Formula	Symmetry	Functional	Result
Sc4Co2Sn5	P2/m	DFT-r2SCAN	K0 78 GPa
CuIrZr4	I422, No. 97	DFT-r2SCAN	elastic stiffness constant C11 182 GPa; elastic stiffness constant C12 143 GPa; elastic stiffness constant C13 94.1 GPa; elastic stiffness constant C33 176 GPa; elastic stiffness constant C44 31.3 GPa; elastic stiffness constant C66 18.4 GPa
CaB5O8(OH)·H2O	P2_1/c, No. 14	r2SCAN+rVV10	bulk/shear modulus ratio 1.75; speed of sound (longitudinal) 6.23 km/s; sound velocity vT (shear mode) 3.55 km/s; vm 3.94 km/s; TD 556 K; κph,min 1.7 W/(m·K)
RuFe4Hf5	P4/mmm, No. 123	DFT-r2SCAN	average QTAIM charge of Hf 1.33 e; average QTAIM charge of Fe -1.27 e; average QTAIM charge of Ru -1.60 e
Sn2Ni4Ca	I4/mcm, No. 140	DFT-r2SCAN	bare plasma frequency ωpl 3.40 eV; root-mean-square Fermi velocity 3.60 ×10⁵ m/s; product of electrical resistivity ρ and carrier mean free path λ 16.4 ×10⁻¹⁶ Ω m²; min. plasma freq. 2.99 eV; max. plasma freq. 4.10 eV; ρλ product along the best axis 11.3 ×10⁻¹⁶ Ω m²
Zn2CuHf3	P4/mmm, No. 123	DFT-r2SCAN	magnetization M 0.12 Bohr magnetons per atom
Pd5MnSb	P4/mmm, No. 123	DFT-r2SCAN	manganese electric field gradient (Vzz) -0.26 ×10²¹ V/m²; Mn-site field-gradient asymmetry parameter 0.00; magnitude of e²qQ/h at the Mn site 2.07 MHz; highest NQR transition frequency for Mn 0.621 MHz; antimony electric field gradient (Vzz) -4.24 ×10²¹ V/m²; Sb-site field-gradient asymmetry parameter 0.00
InScS2	R3m, No. 160	DFT-r2SCAN	average QTAIM charge of Sc 1.86 e; average QTAIM charge of In 0.69 e; average QTAIM charge of S -1.27 e
Pb2Ag2YLa	P3m1, No. 156	DFT-r2SCAN	Fermi-level density of states g(EF) in the presence of SOC 0.12 per eV per atom
ThSi2-type GdSi2	-	DFT-r2SCAN	unscreened free-carrier plasma energy ħω_p 4.73 eV; minimum unscreened ħω_p over polarizations 4.33 eV; lowest plasmon energy 15.99 eV; −Re(ε)/Im(ε) at a wavelength of 633 nm 0.51; solar absorptance at zero transmittance 34 %; VLT (10 nm film) 27 %
NaFe3O5	Pnnm	r2SCAN+U	mh* along c 0.59 m₀; hole effective mass along the a axis 1.6 m₀
AlBi2S4Cl	C2/m, No. 12	r2SCAN+rVV10	6s-projected electron count per Bi site in the occupied bands 1.9; occupied Bi 6s band center relative to the valence band maximum -9.76 eV; 6p-projected electron count per Bi site in the occupied bands 2.1; 3p-projected electron count per Al site in the occupied bands 1.7; 3p-projected electron count per S site in the occupied bands 4.6; occupied S 3p band center relative to the valence band maximum -2.38 eV
HfZr3Sn2C2	P3m1	DFT-r2SCAN	elastic stiffness constant C11 245 GPa; elastic stiffness constant C12 67.4 GPa; elastic stiffness constant C13 94.7 GPa; elastic stiffness constant C33 253 GPa; elastic stiffness constant C44 96.6 GPa; elastic stiffness constant C14 0.6 GPa
Sn2CdO2BrCl	Cm, No. 8	r2SCAN+rVV10	hole effective mass perpendicular to the bc plane 0.74 m₀; mh* along c 2.1 m₀; hole effective mass along the b axis 2.6 m₀
RuV5Ge2	P-4m2, No. 115	DFT-r2SCAN	ΔEf -0.48 eV/atom
Ta2ZnAl	Amm2	DFT-r2SCAN	unscreened free-carrier plasma energy ħω_p 3.95 eV; minimum unscreened ħω_p over polarizations 2.56 eV; lowest plasmon energy 18.76 eV; solar absorptance at zero transmittance 45 %; VLT (10 nm film) 22 %; spectral width of the hyperbolic regime 0.00 eV
SnRhNi	P4/nmm, No. 129	DFT-r2SCAN	3d-projected electron count per Ni site in the occupied bands 8.9; occupied Ni 3d band center relative to the Fermi level -1.58 eV; 4d-projected electron count per Rh site in the occupied bands 8.5; occupied Rh 4d band center relative to the Fermi level -2.23 eV; 5s-projected electron count per Sn site in the occupied bands 1.4; occupied Sn 5s band center relative to the Fermi level -8.34 eV
Pd9Zr2Y	P4/mmm, No. 123	DFT-r2SCAN	elastic stiffness constant C11 255 GPa; elastic stiffness constant C12 126 GPa; elastic stiffness constant C13 124 GPa; elastic stiffness constant C33 252 GPa; elastic stiffness constant C44 93.2 GPa; elastic stiffness constant C66 97.6 GPa
YNi5Al7	Imm2	DFT-r2SCAN	ε″ (interband, 3 eV) 15; ε″ (interband, 5 eV) 11
Sn4RuMg	I4/mcm, No. 140	DFT-r2SCAN	resistivity–mean free path product along the worst axis 75.7 ×10⁻¹⁶ Ω m²
Co3RhTe8	C2/m	r2SCAN+rVV10	unscreened free-carrier plasma energy ħω_p 4.10 eV; minimum unscreened ħω_p over polarizations 3.09 eV; lowest plasmon energy 18.96 eV; solar absorptance at zero transmittance 44 %; VLT (10 nm film) 22 %; spectral width of the hyperbolic regime 0.00 eV
C18H17NO	P-1, No. 2	r2SCAN+rVV10	avg. Bader vol. (C) 10.1 Å^3; avg. Bader vol. (H) 6.3 Å^3; avg. Bader vol. (O) 17.9 Å^3; avg. Bader vol. (N) 11.2 Å^3
Ga2In9Mg	P4/mmm, No. 123	DFT-r2SCAN	ε″ (interband, 3 eV) 4.3; ε″ (interband, 5 eV) 0.94
Cu5Ni5La2	Pmmm, No. 47	DFT-r2SCAN	volume per atom 14.6 A^3/atom